At the PBEsol level, Rb2LaLuTe4 (P2/m) shows a polycrystalline shear wave velocity of 1.724 km/s and a Debye temperature (elastic) of 170.8 K.
According to PBEsol, ordered Al0.5In0.5N (P3m1, no. 156) has a polycrystalline shear wave velocity of 3.730 km/s and a Debye temperature (elastic) of 528.6 K.